DFT results

## Al(100) on orthorhombic SrZrO3(010), fit 3
r²SCAN+rVV10 results
shortest distance across: 1.85 Å
interface dipole: 1.87 eV

## Fm-3m KF(100) on F-43m CuI(100)
r²SCAN+rVV10 results
work of separation: 0.259 J/m²
shortest distance across: 1.96 Å
interface dipole: -1.34 eV

## Cu on Si(110)
r2SCAN results
interface energy: 0.858 J/m²

## GaAs1−xSbx (x = 0.5625)–InxAl1−xAs (x = 0.25) heterointerface on a (001) InP substrate
HSE06+SOC results
electron barrier from the first layer into the second: 0.269 eV
hole barrier from the first layer into the second: 0.791 eV
calculated first layer's gap: 0.693 eV
calculated second layer's gap: 1.75 eV